Simulation summary

monoclinic (P21/c) HfO2 with Fe on 12.5% of the cation sites and compensating vacancies on 3.12% of the O sites (stress-free, one quasi-random Hf28Fe4O62 cell) was studied in r²SCAN+rVV10, where its density equals 9.475 g/cm³ and its effective frequency of the polar phonons equals 340 1/cm. ZrO2, tetragonal, S.G. P42/nmc, cation sites 3.12% Ba and 6.25% Nb (unstressed, disorder represented by a single Zr29Nb2BaO64 quasirandom cell) was studied in r²SCAN+rVV10 (remark: the tetragonal cell is distorted, and is tetragonal only on average), where its density equals 6.068 g/cm³.